Simulation summary

Calculations on adsorbed atomic Br on Si-terminated TaSi2(10-12) precovered with 3.9 × 10¹⁴ Cl atoms/cm² (1.53 nm² cell) with rev-vdW-DF2 yield a shortest bond from adsorbate Br to surface Si of 2.38 Å and a shortest bond from adsorbate Br to surface Ta of 2.83 Å.